DFT results

* tetragonal Bi2MgY (P4/nmm, #129): r2SCAN+rVV10 reflectance (λ = 450 nm) 50 %, reflectance (λ = 550 nm) 49 %, reflectance (λ = 633 nm) 50 %, reflectance (λ = 650 nm) 50 %
* MoRh6Pt (P4/mmm): r2SCAN reflectance (λ = 450 nm) 73 %, reflectance (λ = 550 nm) 75 %, reflectance (λ = 633 nm) 75 %, reflectance (λ = 650 nm) 75 %